DFT results

When Cr2Pt2AgAu3 [Fmmm] is calculated with PBEsol, the mean density of states in a window of roughly ±0.2 eV centred on E_F is 0.663 states/eV per atom, the spin polarization P close to the Fermi level is 80.99 %, the shear modulus (VRH average) is 56.47 GPa, the modulus of elasticity (Hill average) is 153.6 GPa, the largest atomic spin magnetic moment is 3.547 μB and the isotropic Poisson ratio (VRH) is 0.360. When CaZnBiSb [I4/mmm] (+1% biaxial strain in the (100) plane) is calculated with r2SCAN-L, the mean density of states in a window of roughly ±0.2 eV centred on E_F is 0.143 states/eV per atom. When Pt3Mn4 [R3] is calculated with AM05 (remark: not the ground state), the mean density of states in a window of roughly ±0.2 eV centred on E_F is 0.884 states/eV per atom, the spin polarization P close to the Fermi level is -2.95 % and the largest atomic spin magnetic moment is 3.658 μB. When PbSn2ZnTe4 [P4mm] is calculated with LDA, the mean density of states in a window of roughly ±0.2 eV centred on E_F is 0.200 states/eV per atom.